DFT results

- near-interfacial O_i defect in an a-HfO2/a-InGaZn4O7 stack, 4.3 Å into the amorphous HfO2 from interface 1, bonded to 2 Hf + 1 O at charge +2, bonded to 3 Hf at charge -2: HISS (remark: one site in one model; the glass itself may hold the carrier; not converged with the cell's size; the same calculation in HSE06 missed its lab check) Fermi level above the amorphous InGaZn4O7 VBM at which charge states 0 and -2 have equal formation energy 2.55 eV
- an O vacancy with added N near the interface of amorphous Al2O3 on amorphous InGaZn4O7, 0.7 Å into the amorphous Al2O3 from interface 1: r²SCAN (remark: one site in one model; one charge is only metastable; the glass itself may hold the carrier; the same calculation in HSE06 missed its lab check) Fermi level above the amorphous InGaZn4O7 VBM at which charge states +1 and 0 have equal formation energy -0.60 eV, Fermi level above the amorphous InGaZn4O7 VBM at which charge states 0 and -1 have equal formation energy 1.40 eV